formula  space group  system  method  result
In<sub>2</sub>GaAsSb<sub>2</sub>  P3m1  -  RPBE  lowest optical phonon at the zone centre (negative if imaginary) 35.25 cm⁻¹
In<sub>2</sub>GaAlP<sub>4</sub>  Cm  under biaxial strain of -3% in the (001) plane  GGA-PBEsol  lowest optical phonon at the zone centre (negative if imaginary) 48.18 cm⁻¹
NbNiCo<sub>2</sub>  P4/mmm  -  PET-OMat-S (machine-learned potential)  lowest optical phonon at the zone centre (negative if imaginary) 168.4 cm⁻¹
InAuP<sub>2</sub>  P-4m2  -  GGA-PBE  lowest optical phonon at the zone centre (negative if imaginary) 68.47 cm⁻¹
BaH<sub>2</sub>  Fm-3m  -  PET-OMat-S (machine-learned potential)  lowest optical phonon at the zone centre (negative if imaginary) 511.4 cm⁻¹
In<sub>3</sub>GaS<sub>4</sub>  Cmmm  using the In<sub>3</sub>GaSe<sub>4</sub> cell parameters  GGA-PBEsol  lowest optical phonon at the zone centre (negative if imaginary) -154.9 cm⁻¹
Hf<sub>2</sub>ZrCN<sub>2</sub>  P-3m1  -  PET-OMat-S (machine-learned potential)  lowest optical phonon at the zone centre (negative if imaginary) 110.1 cm⁻¹
Cd4SSeTe2  Pm  pressurized to 2 GPa  MACE-MPA-0 (machine-learned potential)  lowest optical phonon at the zone centre (negative if imaginary) 23.88 cm⁻¹
AlGa<sub>2</sub>N<sub>3</sub>  Cmc2<sub>1</sub>  +1.2% [010] uniaxial strain  GGA-PBEsol  lowest optical phonon at the zone centre (negative if imaginary) 151.3 cm⁻¹; mean electronic relative permittivity 5.353; long-wavelength refractive index (mean over directions) 2.314
Li<sub>5</sub>NCl<sub>2</sub>  R-3m  +1.5% [1-100] uniaxial strain  r2SCAN meta-GGA  lowest optical phonon at the zone centre (negative if imaginary) 102.3 cm⁻¹; mean electronic relative permittivity 3.379; long-wavelength refractive index (mean over directions) 1.838
chalcopyrite CuAlSe<sub>2</sub>  -  under biaxial strain of -1.5% in the (001) plane  GGA-PBEsol  lowest optical phonon at the zone centre (negative if imaginary) 62.13 cm⁻¹
WCrAl8  C2/m  -  PET-OMat-S (machine-learned potential)  lowest optical phonon at the zone centre (negative if imaginary) 92.14 cm⁻¹